When Al_Mo at the (110) stacking fault in tetragonal MoSi2 (I4/mmm, no. 139) (rigid-body shift (1/4)[1-11]) is calculated with DFT-r2SCAN (remark: not checked against measurements), the segregation energy at the site closest to the fault plane (negative = bound) is -0.184 eV.
When Ag substituting for Rh at the unstable stacking fault for 1/6[11-2] slip on (111) in cubic Rh (Fm-3m, no. 225) is calculated with PBEsol on r2SCAN geometries (remark: not checked against measurements), the segregation energy at the site closest to the fault plane (negative = bound) is -0.195 eV.
We ran DFT-r2SCAN on tin on a carbon site at a coherent twin boundary (CTB) on (111) in cubic C (Fd-3m, no. 227) (in the q = 0 charge state) (remark: not checked against measurements) and found that its segregation energy at the site closest to the fault plane (negative = bound) is -0.486 eV and its change in fault energy per 1% of sites, estimated for a dilute random solid solution is -14.3 mJ/m².
When magnesium on a ruthenium site at a coherent twin boundary (CTB) on (10-12) in hexagonal Ru (P6_3/mmc, no. 194) is calculated with RPBE on r2SCAN geometries (remark: not checked against measurements; the reference site may not be converged), the segregation energy at the smaller site in the fault plane (negative = bound) is -0.110 eV and the minimum segregation energy among sites near the fault, negative if attractive is -0.465 eV.
When In_Cu at the (111) extrinsic stacking fault in cubic Cu (Fm-3m, no. 225) is calculated with PBEsol on r2SCAN geometries (remark: not checked against measurements), the segregation energy at the site closest to the fault plane (negative = bound) is -0.061 eV.
When Ge solute atom at an Al lattice site near the I2 SF on (0001) of hexagonal AlN (P6_3mc, no. 186) (in the q = +1 charge state) is calculated with HSE06 on r2SCAN geometries (remark: not checked against measurements), the dopant segregation energy at the site closest to the fault plane, taken from the side of the polar fault with the lower dopant energy, negative values meaning segregation is favored is 0.230 eV and the dopant segregation energy at the most favorable site near the fault, taken from the side of the polar fault with the lower dopant energy, negative values meaning segregation is favored is 0.001 eV.
When nitrogen substituting for silicon at a double Shockley-type stacking fault on (0001), (6,2) in Zhdanov notation, in hexagonal SiC (P6_3mc, no. 186) (4H, Zhdanov sequence towards the Si face, q = +1) is calculated with r2SCAN (VASP) (remark: not checked against measurements; uncertain by about 0.01 eV from the potential step across the fault), the energy change on moving the guest from a bulk cubic site on its lower-energy side of the polar fault to the site nearest the fault plane (negative if bound) is 0.109 eV and the energy change on moving the guest from a bulk cubic site on its lower-energy side of the polar fault to the lowest-energy site near the fault (negative if bound) is 0.051 eV.
When oxygen on a phosphorus site at a coherent twin boundary (CTB) on (111) in cubic InP (F-43m, no. 216) (rotation-type twin, total supercell charge +1) is calculated with r2SCAN (VASP) (remark: not checked against measurements; uncertain by about 0.005 eV from the potential step across the fault), the dopant segregation energy at the site closest to the fault plane, taken from the side of the polar fault with the lower dopant energy, negative values meaning segregation is favored is -0.027 eV.
We ran PBEsol on r2SCAN geometries on Ga on In's site at the I1 stacking fault on (0001) in InN (P63mc) (charge 0) (remark: not checked against measurements) and found that its segregation energy at the site closest to the fault plane (negative = bound) is 0.013 eV and its minimum segregation energy among sites near the fault, negative if attractive is 0.000 eV.
We ran DFT-r2SCAN on Sn solute atom at an Ga lattice site near the I2 SF on (0001) of hexagonal GaN (P6_3mc, no. 186) (in the q = +1 charge state) (remark: not checked against measurements) and found that its dopant segregation energy at the site closest to the fault plane, taken from the side of the polar fault with the lower dopant energy, negative values meaning segregation is favored is 0.112 eV and its dopant segregation energy at the most favorable site near the fault, taken from the side of the polar fault with the lower dopant energy, negative values meaning segregation is favored is 0.001 eV.
When La on W's site at the coherent twin boundary on (112) in W (Im-3m) is calculated with PBEsol on r2SCAN geometries (remark: not checked against measurements), the segregation energy at the site closest to the fault plane (negative = bound) is -0.176 eV and the minimum segregation energy among sites near the fault, negative if attractive is -0.671 eV.
When N_Sb at the ISF on the (111) plane in cubic InSb (F-43m, no. 216) (in the q = 0 charge state) is calculated with r2SCAN (VASP) (remark: not checked against measurements; the reference site may not be converged), the segregation energy at the site closest to the fault plane (negative = bound) is 0.019 eV.
When He interstitial at the (111) intrinsic stacking fault in cubic Ge (Fd-3m, no. 227) (in the q = 0 charge state) is calculated with PBEsol on rescaled r2SCAN geometries (VASP) (remark: not checked against measurements), the ΔE_seg, most favourable site in the fault, negative values favouring segregation is -0.239 eV.
When Sc on Ir's site at the antiphase boundary on (110) in IrAl (Pm-3m) (with a shift of 1/2[1-11], after sliding sideways from the ideal structure) is calculated with RPBE on r2SCAN geometries (remark: not checked against measurements), the segregation energy at the site closest to the fault plane (negative = bound) is -1.041 eV.
When Mg on Al's site at the antiphase boundary on (110) in RuAl (Pm-3m) (with a shift of 1/2[1-11], after sliding sideways from the ideal structure) is calculated with PBEsol on r2SCAN geometries (remark: not checked against measurements), the segregation energy at the site closest to the fault plane (negative = bound) is -0.433 eV.
When platinum on an iridium site at a coherent twin boundary (CTB) on (111) in cubic Ir (Fm-3m, no. 225) is calculated with RPBE on r2SCAN geometries (remark: not checked against measurements), the segregation energy at the site closest to the fault plane (negative = bound) is -0.031 eV.
We ran HSE06 on r2SCAN geometries on Be on Al's site at the antiphase boundary on (110) in AlAs (F-43m) (after sliding sideways from the ideal structure, charge -1) (remark: not checked against measurements) and found that its segregation energy at the site closest to the fault plane (negative = bound) is 0.153 eV and its minimum segregation energy among sites near the fault, negative if attractive is -0.010 eV.
When O interstitial at the (111) intrinsic stacking fault in cubic Pt (Fm-3m, no. 225) is calculated with RPBE on r2SCAN geometries (remark: not checked against measurements), the ΔE_seg, most favourable site in the fault, negative values favouring segregation is -0.242 eV.
When Sc_Zn at the inversion domain boundary with the IDB* structure on the (10-10) plane in hexagonal ZnO (P6_3mc, no. 186) (in the q = +1 charge state) is calculated with PBEsol on r2SCAN geometries (remark: not checked against measurements), the segregation energy at the site closest to the fault plane (negative = bound) is 0.000 eV and the minimum segregation energy among sites near the fault, negative if attractive is -0.063 eV.
When Mg on Ga's site at the intrinsic stacking fault on (111) in GaP (F-43m) (charge -1) is calculated with r2SCAN (VASP) (remark: not checked against measurements; uncertain by about 0.005 eV from the potential step across the fault), the dopant segregation energy at the site closest to the fault plane, taken from the side of the polar fault with the lower dopant energy, negative values meaning segregation is favored is -0.051 eV.
When molybdenum on a silver site at a coherent twin boundary (CTB) on (111) in cubic Ag (Fm-3m, no. 225) is calculated with PBEsol on r2SCAN geometries (remark: not checked against measurements; this method finds another magnetic state), the segregation energy at the site closest to the fault plane (negative = bound) is 0.053 eV and the minimum segregation energy among sites near the fault, negative if attractive is 0.018 eV.
When P solute atom at an Re lattice site near the I2 SF on (0001) of hexagonal Re (P6_3/mmc, no. 194) is calculated with PBEsol on r2SCAN geometries (remark: not checked against measurements; the reference site may not be converged), the segregation energy at the site closest to the fault plane (negative = bound) is 0.395 eV and the minimum segregation energy among sites near the fault, negative if attractive is 0.021 eV.
We ran DFT-r2SCAN on Ti_Ni at the (112) APB in cubic NiAl (Pm-3m, no. 221) (rigid-body shift (1/2)[11-1]) (remark: not checked against measurements; may be too low, as whole planes slid) and found that its segregation energy at the site closest to the fault plane (negative = bound) is -1.162 eV.
We ran DFT-r2SCAN on I_S at the ISF on the (111) plane in cubic ZnS (F-43m, no. 216) (in the q = +1 charge state) (remark: not checked against measurements) and found that its dopant segregation energy at the site closest to the fault plane, taken from the side of the polar fault with the lower dopant energy, negative values meaning segregation is favored is -0.001 eV and its dopant segregation energy at the most favorable site near the fault, taken from the side of the polar fault with the lower dopant energy, negative values meaning segregation is favored is -0.016 eV.